Within DFT-LDA, a (112̄0)-oriented BaBiO₆Rh surface (No. 149) (5.4 Å thin film) is found to have a calculated minimum direct band gap of 0.370 eV.